Simulation summary

r²SCAN+U predicts that CrMn2O4 (P-1) has a nearest neighbours (Mn–O) of 1.90 Å and a nearest neighbours (Cr–O) of 1.97 Å. r²SCAN predicts that F6K2Np (Immm) has a nearest neighbours (Np–F) of 2.20 Å and a nearest neighbours (K–F) of 2.66 Å. r²SCAN+rVV10 gives C11H22INO2 (P2_1) a nearest neighbours (H–O) of 0.98 Å, a nearest neighbours (C–H) of 1.08 Å, a nearest neighbours (C–N) of 1.49 Å and a nearest neighbours (H–I) of 2.44 Å. r²SCAN+U predicts that KMnHP3O10 (P-1) has a nearest neighbours (H–O) of 1.20 Å, a nearest neighbours (P–O) of 1.48 Å, a nearest neighbours (Mn–O) of 1.90 Å and a nearest neighbours (K–O) of 2.73 Å. r²SCAN predicts that Ni3Sn4Th3 (I-43d) has a nearest neighbours (Ni–Sn) of 2.67 Å and a nearest neighbours (Th–Ni) of 2.96 Å. r²SCAN predicts that Sr2Pt3Si5 (Ibam) has a nearest neighbours (Pt–Si) of 2.46 Å and a nearest neighbours (Sr–Si) of 3.11 Å. r²SCAN gives Ca3Cu2Ga7 (R-3m) a nearest neighbours (Cu–Ga) of 2.50 Å, a nearest neighbours (Ga–Ga) of 2.68 Å, a nearest neighbours (Ca–Cu) of 3.17 Å and a nearest neighbours (Ca–Ga) of 3.20 Å. r²SCAN+U+rVV10 predicts that Cl4FeH4N (I4_1/a) has a nearest neighbours (N–H) of 1.03 Å and a nearest neighbours (Fe–Cl) of 2.21 Å. r²SCAN predicts that Au8Sn3Sr3 (Pnnm) has a nearest neighbours (Au–Sn) of 2.70 Å, a nearest neighbours (Au–Au) of 2.81 Å and a nearest neighbours (Sr–Au) of 3.23 Å. r²SCAN predicts that AgCa2O6W (P2_1/c) has a nearest neighbours (W–O) of 1.91 Å, a nearest neighbours (Ag–O) of 2.12 Å and a nearest neighbours (Ca–O) of 2.32 Å. r²SCAN predicts that Li2MnSe4Ti (P2/m) has a nearest neighbours (Ti–Se) of 2.59 Å, a nearest neighbours (Mn–Se) of 2.62 Å and a nearest neighbours (Li–Se) of 2.70 Å. r²SCAN gives V2W5 (C2/m) a nearest neighbours (V–W) of 2.68 Å. r²SCAN gives Ag2InY6 (Immm) a nearest neighbours (Ag–Ag) of 2.71 Å, a nearest neighbours (Y–Ag) of 2.88 Å and a nearest neighbours (Y–In) of 3.18 Å. r²SCAN predicts that MnNiRhSn (I-4m2) has a nearest neighbours (Mn–Ni) of 2.68 Å, a nearest neighbours (Mn–Rh) of 2.68 Å and a nearest neighbours (Ni–Sn) of 2.68 Å. r²SCAN+rVV10 predicts that CeI2Se2 (C2/m) has a nearest neighbours (Se–Se) of 2.32 Å, a nearest neighbours (Ce–Se) of 2.93 Å and a nearest neighbours (Ce–I) of 3.11 Å. r²SCAN predicts that VPd4Pt3 (Pmmn) has a nearest neighbours (V–Pt) of 2.67 Å, a nearest neighbours (Pt–Pt) of 2.68 Å, a nearest neighbours (Pd–Pt) of 2.70 Å and a nearest neighbours (Pd–Pd) of 2.75 Å.